Task: estimate the r2SCAN+U result for CaMn4O5 in No. 12.
Answer: net moment 0.00 μB per atom

Task: estimate the HSEsol result for LaMg3Sb3 in No. 194.
Answer: calculated least direct gap 1.61 eV, calculated band gap with spin-orbit coupling 0.65 eV, density 4.51 g/cm³ and energy above competing phases 19 meV/atom

Task: estimate the r²SCAN result for monoclinic Gd2MoO6.
Answer: bulk modulus 119 GPa

Task: estimate the r²SCAN result for Fe3Ni in No. 225.
Answer: net moment 2.35 μB per atom

Task: estimate the r²SCAN result for RbAu3S2 in No. 164.
Answer: volume 28.2 Å³ per atom

Task: estimate the HISS result for GaPON2 in No. 9.
Answer: calculated band gap by HISS 6.71 eV and calculated excess of the least direct gap over the band gap by HISS 0.12 eV

Task: estimate the r2SCAN+rVV10 result for the (001) surface plane of Na2InAlSn4 in No. 9 (remark: may be polar).
Answer: surface energy 0.71 J/m²

Task: estimate the r²SCAN result for YScTe2Se2 in No. 14.
Answer: calculated band gap 0.62 eV

Q: What does r2SCAN+U+rVV10 give for NiO2 (nickel(IV) oxide) in No. 227?
A: The hole mass in the lightest direction is 6.19 mₑ, the hole mass in the heaviest direction is 6.19 mₑ, the distance from the holes' edge to the other spin's is 0.00 eV and the holes' distance to the next band at their edge is 0.17 eV.

Q: What does r²SCAN give for RbAg3Au2 in No. 63?
A: The volume is 24.0 Å³ per atom.

Task: estimate the r²SCAN result for LiCoCu2 in P-6m2 (remark: the magnetic order is undecided).
Answer: largest atomic moment 1.90 μB, magnetisation 0.00 T, size of the spin polarisation at Fermi level 0.00 % and lead of parallel spins over the best other order -2 meV per magnetic atom

Q: What does GGA-PBEsol give for DyLu3Hg4 in Im-3m?
A: The density is 13.18 g/cm³, the energy above competing phases is 2 meV/atom and the states at Fermi level is 0.76 per eV per atom.

Task: estimate the HSE result for Mg3(SeO4)2F2 in P21/c.
Answer: calculated band gap 6.16 eV

Q: What does r²SCAN give for CaCeN2 in No. 141?
A: The calculated band gap is 1.53 eV.

Q: What does r2SCAN+rVV10 give for HfTaWSb in Cmcm?
A: The net moment is 0.00 μB per atom.

Task: estimate the r²SCAN result for the (103) surface plane of CsZn2Sb2 in No. 139.
Answer: work function 3.98 eV

Task: estimate the r²SCAN result for Rb2Pd in No. 225.
Answer: volume 44.2 Å³ per atom

Task: estimate the r²SCAN result for Y6BeI12 in No. 6.
Answer: density 4.84 g/cm³, energy above competing phases 165 meV/atom and cohesive energy 3.55 eV/atom

Task: estimate the HSE06+D3 result for Ag2BeSnTe4 in No. 82.
Answer: net moment 0.00 μB per atom

Task: estimate the r2SCAN, from the elastic constants result for Be4Pd2Se5S in P-4m2.
Answer: longitudinal sound speed of a polycrystal 4.98 km/s, shear sound speed of a polycrystal 2.47 km/s and Debye temperature from the elastic constants 308 K

Q: What does r2SCAN+rVV10 give for NF3 (trifluoramine) in No. 217?
A: The density is 2.08 g/cm³, the energy above competing phases is 14 meV/atom and the cohesive energy is 2.42 eV/atom.

Task: estimate the r²SCAN result for Pd8Zn7 in Immm.
Answer: volume 14.0 Å³ per atom

Q: What does AMSET without the carriers' screening of phonons (r2SCAN's bands fitted to HSE06's, with spin-orbit coupling) give for stannite-type Cu2ZnSiTe4 (temperature: 600, bands: hse06, carriers: electrons, doping: 19)?
A: The share of polar phonons in the pure crystal's scattering of electrons at 600 K is 81 %, the rate at which polar phonons scatter electrons in the pure crystal at 600 K is 26.4 per ps and the Seebeck coefficient with 10¹⁹ electrons per cm³ at 600 K by AMSET is -282 μV/K.

Q: What does r2SCAN+U give for Sr4CrV3O12 in No. 65?
A: The largest atomic moment is 2.28 μB, the magnetisation is 0.00 T and the lead of parallel spins over the best other order is -32 meV per magnetic atom.